DFT results

crystal  space group  theory  remark  result
tetragonal AgCuAl2Te4  I-42m, No. 121  r²SCAN+rVV10 and r²SCAN  signs depend on the cell's orientation  piezoelectric strain tensor component d14 0.7 pC/N; piezoelectric strain tensor component d36 -0.2 pC/N
orthorhombic MgHg2Te3  Cmc2_1, No. 36  r²SCAN+rVV10 and r²SCAN  signs depend on the cell's orientation  piezoelectric strain tensor component d15 -9.6 pC/N; piezoelectric strain tensor component d24 -10.5 pC/N; piezoelectric strain tensor component d31 -2.0 pC/N; piezoelectric strain tensor component d32 -2.0 pC/N; piezoelectric strain tensor component d33 2.7 pC/N
orthorhombic RbOH·H2O  Cmc2_1, No. 36  r2SCAN  signs depend on the cell's orientation  piezoelectric strain tensor component d15 -6.6 pC/N; piezoelectric strain tensor component d24 -4.7 pC/N; piezoelectric strain tensor component d31 4.6 pC/N; piezoelectric strain tensor component d32 -0.3 pC/N; piezoelectric strain tensor component d33 -4.5 pC/N
triclinic SrAg2SiSeS3  P1, No. 1  r2SCAN  signs depend on the cell's orientation  piezoelectric strain tensor component d11 2.8 pC/N; piezoelectric strain tensor component d12 -0.5 pC/N; piezoelectric strain tensor component d13 -4.4 pC/N; piezoelectric strain tensor component d14 -2.0 pC/N; piezoelectric strain tensor component d15 2.3 pC/N; piezoelectric strain tensor component d16 0.1 pC/N
tetragonal AgIn4AlSe8  P-42m, No. 111  r²SCAN+rVV10 and r²SCAN  signs depend on the cell's orientation  piezoelectric strain tensor component d14 -11.9 pC/N; piezoelectric strain tensor component d36 -11.6 pC/N
monoclinic Ag2HgGeSe2S2  C2, No. 5  r²SCAN+rVV10 and r²SCAN  signs depend on the cell's orientation  piezoelectric strain tensor component d14 12.4 pC/N; piezoelectric strain tensor component d16 -11.5 pC/N; piezoelectric strain tensor component d21 -2.5 pC/N; piezoelectric strain tensor component d22 4.6 pC/N; piezoelectric strain tensor component d23 4.2 pC/N; piezoelectric strain tensor component d25 29.7 pC/N
triclinic ZnGa2SeS3  P1, No. 1  r2SCAN  signs depend on the cell's orientation  piezoelectric strain tensor component d21 0.1 pC/N; piezoelectric strain tensor component d22 0.2 pC/N; piezoelectric strain tensor component d23 -0.1 pC/N; piezoelectric strain tensor component d24 0.0 pC/N; piezoelectric strain tensor component d25 -2.1 pC/N; piezoelectric strain tensor component d26 0.2 pC/N
orthorhombic SrCaAl4O8  Imm2, No. 44  r2SCAN  signs depend on the cell's orientation  piezoelectric strain tensor component d15 -2.0 pC/N; piezoelectric strain tensor component d24 -2.5 pC/N; piezoelectric strain tensor component d31 0.7 pC/N; piezoelectric strain tensor component d32 5.3 pC/N; piezoelectric strain tensor component d33 -11.0 pC/N
monoclinic Cu2B2SeS3  C2, No. 5  r2SCAN  signs depend on the cell's orientation  piezoelectric strain tensor component d14 2.2 pC/N; piezoelectric strain tensor component d16 -0.7 pC/N; piezoelectric strain tensor component d21 0.1 pC/N; piezoelectric strain tensor component d22 0.0 pC/N; piezoelectric strain tensor component d23 -0.3 pC/N; piezoelectric strain tensor component d25 1.2 pC/N
orthorhombic Sr2ZnZrS5  Cmc2_1, No. 36  r2SCAN  signs depend on the cell's orientation  piezoelectric strain tensor component d15 1.9 pC/N; piezoelectric strain tensor component d24 -2.2 pC/N; piezoelectric strain tensor component d31 -0.6 pC/N; piezoelectric strain tensor component d32 0.3 pC/N; piezoelectric strain tensor component d33 6.5 pC/N
tetragonal Cu2MnTiS4  I-42m, No. 121  r²SCAN and HSE06  signs depend on the cell's orientation  piezoelectric strain tensor component d14 -0.9 pC/N; piezoelectric strain tensor component d36 -7.0 pC/N
monoclinic SbP3O9  Cc, No. 9  r2SCAN  signs depend on the cell's orientation  piezoelectric strain tensor component d11 -0.8 pC/N; piezoelectric strain tensor component d12 12.1 pC/N; piezoelectric strain tensor component d13 2.6 pC/N; piezoelectric strain tensor component d15 -16.5 pC/N; piezoelectric strain tensor component d24 2.9 pC/N; piezoelectric strain tensor component d26 3.0 pC/N
CaLaMnSnO6  P1  r²SCAN+U and HSE06  signs depend on the cell's orientation  piezoelectric strain tensor component d11 -1.1 pC/N; piezoelectric strain tensor component d12 1.5 pC/N; piezoelectric strain tensor component d13 0.5 pC/N; piezoelectric strain tensor component d14 -0.2 pC/N; piezoelectric strain tensor component d15 -1.4 pC/N; piezoelectric strain tensor component d16 0.1 pC/N
BaZnO2  P3121  r2SCAN  signs depend on the cell's orientation  piezoelectric strain tensor component d11 11.4 pC/N; piezoelectric strain tensor component d14 3.3 pC/N
triclinic GeTeSe  P1, No. 1  r²SCAN+rVV10 and r²SCAN  signs depend on the cell's orientation  piezoelectric strain tensor component d31 -1.0 pC/N; piezoelectric strain tensor component d32 -1.0 pC/N; piezoelectric strain tensor component d33 22.9 pC/N; piezoelectric strain tensor component d34 19.2 pC/N; piezoelectric strain tensor component d35 -5.6 pC/N; piezoelectric strain tensor component d36 -8.3 pC/N
monoclinic Ni3Ti3Te2O16  Cm, No. 8  r²SCAN+U and HSE06  signs depend on the cell's orientation  piezoelectric strain tensor component d31 2.5 pC/N; piezoelectric strain tensor component d32 -0.2 pC/N; piezoelectric strain tensor component d33 0.3 pC/N; piezoelectric strain tensor component d35 4.4 pC/N
CuAu-ordered GaAlN2  P-4m2, No. 115  r2SCAN  signs depend on the cell's orientation  piezoelectric strain tensor component d15 -2.4 pC/N; piezoelectric strain tensor component d31 -1.3 pC/N
Cd2TeSe  P-4m2  r²SCAN+rVV10 and r²SCAN  signs depend on the cell's orientation  piezoelectric strain tensor component d15 7.4 pC/N; piezoelectric strain tensor component d31 3.4 pC/N
rhombohedral CdZnSeS  R3m, No. 160  r2SCAN  signs depend on the cell's orientation  piezoelectric strain tensor component d15 -4.8 pC/N; piezoelectric strain tensor component d22 -0.1 pC/N; piezoelectric strain tensor component d31 -0.9 pC/N; piezoelectric strain tensor component d33 1.7 pC/N
rhombohedral ZnNi2IrO6  R3, No. 146  r²SCAN+U and HSE06  signs depend on the cell's orientation  piezoelectric strain tensor component d11 -5.1 pC/N; piezoelectric strain tensor component d14 -2.7 pC/N; piezoelectric strain tensor component d15 -25.3 pC/N; piezoelectric strain tensor component d22 -10.6 pC/N; piezoelectric strain tensor component d31 -2.0 pC/N; piezoelectric strain tensor component d33 0.8 pC/N
tetragonal MgInAlO4  P4_122, No. 91  r2SCAN  signs depend on the cell's orientation  piezoelectric strain tensor component d14 -0.1 pC/N
rhombohedral BSeF  R3m, No. 160  r²SCAN+rVV10 and r²SCAN  signs depend on the cell's orientation  piezoelectric strain tensor component d15 -13.5 pC/N; piezoelectric strain tensor component d22 -2.7 pC/N; piezoelectric strain tensor component d31 -0.8 pC/N; piezoelectric strain tensor component d33 -10.8 pC/N
triclinic RuGe4P4  P1, No. 1  r2SCAN  signs depend on the cell's orientation  piezoelectric strain tensor component d21 -0.3 pC/N; piezoelectric strain tensor component d22 0.9 pC/N; piezoelectric strain tensor component d23 0.2 pC/N; piezoelectric strain tensor component d24 0.0 pC/N; piezoelectric strain tensor component d25 0.5 pC/N; piezoelectric strain tensor component d26 0.9 pC/N
monoclinic KLaSiS4  P2_1, No. 4  r²SCAN+rVV10 and r²SCAN  signs depend on the cell's orientation  piezoelectric strain tensor component d14 -1.4 pC/N; piezoelectric strain tensor component d16 -2.9 pC/N; piezoelectric strain tensor component d21 0.3 pC/N; piezoelectric strain tensor component d22 24.9 pC/N; piezoelectric strain tensor component d23 -6.6 pC/N; piezoelectric strain tensor component d25 -4.2 pC/N